First-principles data

Q: What does optPBE-vdW give for a neutral N vacancy defect in Sc<sub>6</sub>In<sub>2</sub>N (Fm-3m, cubic) (36-site supercell, all Δμ = 0 relative to the elemental phases) (remark: doubtful: it includes the strain energy of another functional's geometry)?
A: The defect formation enthalpy ΔH<sub>f</sub> is 4.66 eV.

Q: What does MACE-MPA-0 (machine-learned potential) give for neutral B on the Ni site in Cr<sub>2</sub>NiB<sub>2</sub> (P4/mbm, tetragonal) (40-site supercell, all Δμ = 0 relative to the elemental phases)?
A: The defect formation enthalpy ΔH<sub>f</sub> is 0.78 eV.

Q: What does rVV10 give for neutral interstitial Zn in HgZn<sub>5</sub>Te<sub>6</sub> (P3m1, trigonal) (36-site supercell, all Δμ = 0 relative to the elemental phases) (remark: doubtful: it includes the strain energy of another functional's geometry)?
A: The defect formation enthalpy ΔH<sub>f</sub> is 0.92 eV.

Q: What does vdW-DF2 give for neutral Mg on the Cu site (site 3 of 3) in Mg<sub>4</sub>RhCu<sub>3</sub> (P4/mmm, tetragonal) (32-site supercell, all Δμ = 0 relative to the elemental phases) (remark: doubtful: it includes the strain energy of another functional's geometry)?
A: The defect formation enthalpy ΔH<sub>f</sub> is 1.11 eV.